{"formula": "the gas-phase dissociative electron attachment e⁻ + ScHEt2 → ScEt2 + H⁻", "xc": "PBE0-D3(BJ)//ωB97X-D3(BJ)", "remark": "not checked against measurements", "thermochemical threshold energy at 0 K [eV]": 2.50}
{"formula": "gaseous TeMe(NCO)", "case": "name: (isocyanato)(methyl)tellurium", "xc": "ωB97X-D3(BJ)", "zero-point energy [eV]": 1.363, "lowest harmonic wavenumber [cm-1]": 24, "highest harmonic wavenumber [cm-1]": 3208}
{"formula": "Cl2 adsorbed at the bare (010) face of β-Ga2O3", "case": "coverage 0.73 per nm², intact", "xc": "r²SCAN+rVV10", "remark": "the surface is metastable, as it has a lower form; at best metastable, as a reacted form is lower in r2SCAN+rVV10", "deformation energy of the surface [eV]": 0.24, "deformation energy of the adsorbate [eV]": 0.10, "interaction energy of the deformed adsorbate and surface [eV]": -1.22, "nonlocal dispersion term of the adsorption energy [eV]": -0.21, "zero-point energy change on adsorption [eV]": 0.03, "highest harmonic wavenumber of the adsorbate [cm-1]": 405}
{"formula": "m-zirconia", "case": "osmium-on-zirconium substitution (Os_Zr), net spin 2 μB at charge 0 and 1 μB at charge -1", "xc": "DD-r²SCAN", "transition level above valence band (0/-1) [eV]": 3.93, "transition level below conduction band (0/-1) [eV]": 2.08}
{"formula": "C4F10 → CF3CFCF2CF3 + F (gas phase)", "case": "parent molecule: decafluorobutane", "xc": "r²SCAN-D4//ωB97X-D3(BJ)", "remark": "not checked against measurements", "bond dissociation energy at 0 K [eV]": 4.74}
{"formula": "gas-phase DEA reaction e⁻ + Si2Cl6 → SiCl3⁻ + SiCl3", "xc": "B2GP-PLYP-D3(BJ)//ωB97X-D3(BJ)", "remark": "not checked against measurements", "thermochemical threshold energy at 0 K [eV]": 0.46}
{"formula": "yttrium replacing hafnium paired with a vacancy of oxygen at the 180-degree domain wall on (010) in polar orthorhombic (Pca21) Hf0.5Zr0.5O2", "case": "with the tetragonal pattern reversed and the polar layers in register, which is locally Pbca, cations ordered in planes that alternate along c, charge +1, defect at (0, 0, 0) and (-0.25, -0.25, -0.25) of the non-polar parent's cell, 3-fold O site, one defect per 53 Å² of wall", "xc": "r²SCAN+rVV10", "remark": "not checked against measurements; uncorrected for its images' field, which can attract the wall", "binding energy to the wall (positive if they attract) [eV]": -0.013, "size of its energy difference between the two domains [eV]": 0.750}
{"formula": "amorphous-state ZrF4", "case": "reaction Zr(hfac)2* + 2 F* → Zr vacancy + ZrF2(hfac)2(g) at a top Zr atom (originally bonded to 6 F), 1.39 nm² cell", "xc": "HSE06-D3(BJ)//r²SCAN+rVV10", "remark": "not checked against measurements; crowded by its periodic images; one site of one small amorphous model", "desorption energy of the etch product [eV]": 2.93}
{"formula": "the reaction Mo(NH)Cl3* → Mo(HCl)NCl2* on Mo/N-terminated β-Mo2N(001)", "xc": "rev-vdW-DF2", "remark": "this method missed its lab check; the program warned about an electronic state; no saddle was found on the path", "energy of the proposed path's top above the adsorbed reactant [eV]": 2.19}
{"formula": "polar dissociation of an isolated AlH2(SiH3) molecule to AlH2⁺ and SiH3⁻ by electron impact", "xc": "PBE0-D3(BJ)//ωB97X-D3(BJ)", "remark": "not checked against measurements", "thermochemical threshold energy at 0 K [eV]": 8.76}
{"formula": "V_O in a-In-Ga-Zn-O (In:Ga:Zn = 3:1:2)", "case": "168-atom sample no. 5", "xc": "HISS + transition-state theory with r²SCAN prefactors", "remark": "a learned potential made the glass; not checked against measurements; the highest saddle's energy is only estimated", "activation energy of the defect's diffusivity (charge +2, 100 to 400 °C) [eV]": 1.26, "log10 of the diffusivity's Arrhenius prefactor in cm²/s (charge +2, 100 to 400 °C)": -1.1}
{"formula": "CO on clean CoSi2(111) with a Si-Co-Si trilayer termination", "case": "coverage 0.91 per nm², intact", "xc": "r²SCAN+rVV10", "remark": "not checked against measurements", "adsorption energy (negative if bound) [eV]": -1.95}